Simulation summary

## CuAlCOCl4 [P-1]
DFT (LDA) results
E_form: -1.18 eV per atom

## SrCa2Au3 [P4/mmm, tetragonal]
DFT-HSE06 results
E_form: -0.69 eV per atom

## KTlGe2Br6 [R3, rhombohedral]
MACE-MPA-0 (machine-learned potential) results
E_form: -1.04 eV per atom

## CsPbCO3F [P-6m2, hexagonal]
SevenNet-0 (machine-learned potential) results
E_form: -1.84 eV per atom

## NaTlTe2 [P-4m2, tetragonal]
DFT-PBEsol results
E_form: -0.31 eV per atom

## Hg3Zn2Te5 [Imm2, orthorhombic]
DFT-r2SCAN results
E_form: -0.34 eV per atom

## YNi2Zn4 [I4/mmm, tetragonal]
WC results
E_form: -0.33 eV per atom

## NbCd2Ag [P4/mmm, tetragonal]
r2SCAN+SOC results
E_form: 0.05 eV per atom